Simulation summary

Formula, Symmetry, System, Method, Remark, Average DOS within approximately ±0.4 eV of the Fermi level [states/eV per atom]
L10 VIr, P4/mmm, "Ir-site Mo, 1 in 16", SG4, -, 1.008
YRu4Sn6, I-42m, -, DFT (PBEsol), -, 0.591
TiNb3C2N2, I4/mmm, "Nb-site Mo (next to 2 C and 4 N), 1 in 12", DFT (PBEsol), -, 0.429
Ti5Se4, I4/m, -, DFT-LDA, -, 0.791
Hf2CSe, P63/mmc, "neutral Hf monovacancy, 32-atom cell", TM, -, 0.225
Ba5Ga, P4/mmm, -, WC, -, 1.371
Hf2V3Mo2, C2/m, -, DFT (PBEsol), -, 1.330
FeSi, Pm-3m, "Ag substituting for Fe, 12.5% Ag", r²SCAN+SOC, doubtful, 0.481